* Sn3CuAu2 (C2/m, #12), (100)-oriented surface, 6.5 Å slab: DFT-r2SCAN γ_surf 0.85 J/m2